DFT results

formula; symmetry; case; functional; remark; highest Γ-point phonon frequency [cm^-1]
tetragonal GaSbP2; P-4m2; cell parameters taken from GaAlP2; PET-OMat-S (machine-learned potential); without LO-TO splitting; 396